Neutral Sb on the S site in SbSBr [Pnma, #62] (24-atom supercell, referenced to the pure elements) was studied in HSE06+D3(BJ) (remark: doubtful: it includes the strain energy of another functional's geometry), where its formation energy equals 2.20 eV.
A neutral vacancy on the Sb sublattice in Sr3SbBr3 [Pm-3m, #221] (28-atom supercell, referenced to the pure elements) was studied in r2SCAN+D3(BJ) (remark: doubtful: it includes the strain energy of another functional's geometry), where its formation energy equals 4.52 eV.
A neutral vacancy on the Sn sublattice in Sr2SnGe2 [P4/mbm, #127] (30-atom supercell, referenced to the pure elements) was studied in HSE (remark: doubtful: it includes the strain energy of another functional's geometry), where its formation energy equals 1.32 eV.
A neutral vacancy on the Sr sublattice (8-fold site) in Sr5Ga2Sn [Fmmm, #69] (32-atom supercell, referenced to the pure elements) was studied in r2SCAN-L (remark: doubtful: it includes the strain energy of another functional's geometry), where its formation energy equals 1.46 eV.
Within PET-OMat-S (machine-learned potential), neutral Ir on the Fe site in TiMnFe2Ir2Al2 [P-4m2, #115] (32-atom supercell, referenced to the pure elements) is found to have a formation energy of -0.81 eV.
Neutral In on the P site in In2GaP2As [P-3m1, #164] (24-atom supercell, referenced to the pure elements) was studied in MACE-MPA-0 (machine-learned potential), where its formation energy equals 0.23 eV.
Within r²SCAN, neutral Se on the Ag site in SrAgCrSe3 [P2_1/m, #11] (24-atom supercell, referenced to the pure elements) is found to have a formation energy of 1.54 eV.
A neutral C-on-N antisite in Hf3Zr3C4N2 [P-3m1] (36-atom cell, from the pure elements) was studied in r2SCAN+D3(BJ)-ATM, where its formation energy equals 1.91 eV.
Within GGA-PBEsol, a neutral Pt-on-Al antisite (next to 6 Al, 1 Ni, 3 Pt and 4 Rh) in Rh2PtNiAl4 [R-3m] (32-atom cell, from the pure elements) is found to have a formation energy of 1.74 eV.
A neutral I vacancy (site 2 of 2) in NbCl2I2 [Immm] (40-atom cell, from the pure elements) was studied in r2SCAN+rVV10, where its formation energy equals 2.31 eV.
Within r2SCAN+D4, a neutral vacancy on the Te sublattice (site 2 of 4) in MgZn3S2Te2 [P3m1, #156] (48-atom supercell, referenced to the pure elements) is found to have a formation energy of 2.67 eV.
Within GGA-PBEsol, neutral Ta on the W site (site 2 of 3) in Ta3W2Mo [Cmmm, #65] (36-atom supercell, referenced to the pure elements) is found to have a formation energy of 0.32 eV.
A neutral vacancy on the Cu sublattice (site 2 of 11) in Cu11Sb3 [Pm, #6] (28-atom cell, Cu-rich growth conditions) was studied in DFT-LDA (remark: doubtful: it includes the strain energy of another functional's geometry), where its formation energy equals 0.08 eV.
Within DFT-LDA, a neutral native Te interstitial in Y8ZnTe4Se3 [R-3m, #166] (32-atom supercell, referenced to the pure elements) (remark: doubtful: it includes the strain energy of another functional's geometry) is found to have a formation energy of -0.04 eV.
A neutral As vacancy (site 2 of 2) in TaNb5As2P4 [Cm] (36-atom cell, from the pure elements) was studied in HSE (remark: doubtful: it includes the strain energy of another functional's geometry), where its formation energy equals 4.39 eV.
A neutral vacancy on the P sublattice (site 2 of 2) in Al3PAsSb [P3m1, #156] (48-atom supercell, referenced to the pure elements) was studied in DFT-LDA, where its formation energy equals 3.80 eV.
Within PET-MAD-S 1.6 (machine-learned potential), a neutral vacancy on the Pt sublattice in MgPtPdGe [F-43m, #216] (32-atom supercell, referenced to the pure elements) is found to have a formation energy of 0.86 eV.
Within HSE, a neutral vacancy on the As sublattice (site 2 of 2) in Ga5As2Sb3 [Cm, #8] (30-atom supercell, referenced to the pure elements) (remark: doubtful: it includes the strain energy of another functional's geometry) is found to have a formation energy of 3.57 eV.
A neutral Sr vacancy (8-fold site) in Sr2AlGeAs [P-1] (30-atom cell, from the pure elements) was studied in MS1 (remark: doubtful: it includes the strain energy of another functional's geometry), where its formation energy equals 3.19 eV.
A neutral vacancy on the La sublattice in MgLaSn [P4/nmm, #129] (24-atom supercell, referenced to the pure elements) was studied in r²SCAN, where its formation energy equals 2.18 eV.
Within HSE, the neutral F interstitial in BaLaNO [Pmc2_1, #26] (32-atom supercell, referenced to the pure elements) (remark: doubtful: it includes the strain energy of another functional's geometry) is found to have a formation energy of -3.86 eV.
A neutral Pd vacancy (site 4 of 5) in NbPd12Sn3 [P4/mmm] (32-atom cell, from the pure elements) was studied in MACE-MPA-0 (machine-learned potential), where its formation energy equals 1.67 eV.
Neutral Sb on the Sr site in Sr4Sb3 [I-43d, #220] (28-atom cell, Sr-rich growth conditions) was studied in LAK (remark: doubtful: it includes the strain energy of another functional's geometry), where its formation energy equals 4.14 eV.
Within r²SCAN, a neutral Al-on-Fe antisite in Bi2FeAlO6 [R-3] (40-atom cell, from the pure elements) (remark: not the ground state) is found to have a formation energy of -4.19 eV.